First-principles data

| Formula | Space group | Theory | Computed band gap [eV] |
|---|---|---|---|
| VRh2 | Pnma | v2-sregTM | 0.00 |